CuLaNiSn2 (space group P4/nmm) was studied in DFT (r2SCAN), where its colour CIELAB (L*) equals 72, its colour CIELAB (a*) equals 0.00, its colour CIELAB (b*) equals 3 and its colour CIELAB (C*) equals 3.
Pd5Bi (space group Cmme) was studied in DFT (r2SCAN), where its colour CIELAB (L*) equals 83, its colour CIELAB (a*) equals -1, its colour CIELAB (b*) equals 5 and its colour CIELAB (C*) equals 5.
Within DFT (r2SCAN), As2Pd6Si (space group P-62m) is found to have a colour CIELAB (L*) of 81, a colour CIELAB (a*) of -3, a colour CIELAB (b*) of 5 and a colour CIELAB (C*) of 6.
Within DFT (r2SCAN), Al4AuY5 (space group P4/mmm) is found to have a colour CIELAB (L*) of 81, a colour CIELAB (a*) of 1, a colour CIELAB (b*) of 2 and a colour CIELAB (C*) of 2.
Within DFT (r2SCAN), C2PS3Y6 (space group C2/m) is found to have a colour CIELAB (L*) of 61, a colour CIELAB (a*) of -1, a colour CIELAB (b*) of 2 and a colour CIELAB (C*) of 2.
Within DFT (r2SCAN), Y5SiS5 (space group C2/m) is found to have a colour CIELAB (L*) of 55, a colour CIELAB (a*) of 5, a colour CIELAB (b*) of 5 and a colour CIELAB (C*) of 7.
GeInSrZn2 (space group I4mm) was studied in DFT (r2SCAN), where its colour CIELAB (L*) equals 78, its colour CIELAB (a*) equals -1, its colour CIELAB (b*) equals -6 and its colour CIELAB (C*) equals 6.
BiO8WY2 (space group Cmmm) was studied in DFT (r2SCAN), where its colour CIELAB (L*) equals 48, its colour CIELAB (a*) equals -5, its colour CIELAB (b*) equals 4 and its colour CIELAB (C*) equals 7.
zeta′-Au5Sn was studied in DFT (r2SCAN), where its colour CIELAB (L*) equals 87, its colour CIELAB (a*) equals 1, its colour CIELAB (b*) equals 8 and its colour CIELAB (C*) equals 9.
DyCuPb (space group P63/mmc) was studied in DFT (r2SCAN), where its colour CIELAB (L*) equals 75, its colour CIELAB (a*) equals 6, its colour CIELAB (b*) equals 10 and its colour CIELAB (C*) equals 11.
Within DFT (r2SCAN), LiO2Ru (space group Pnnm) is found to have a colour CIELAB (L*) of 73, a colour CIELAB (a*) of 4, a colour CIELAB (b*) of 8 and a colour CIELAB (C*) of 9.
Ga6Hf10N (space group P-31m) was studied in DFT (r2SCAN), where its colour CIELAB (L*) equals 75, its colour CIELAB (a*) equals -2, its colour CIELAB (b*) equals 5 and its colour CIELAB (C*) equals 5.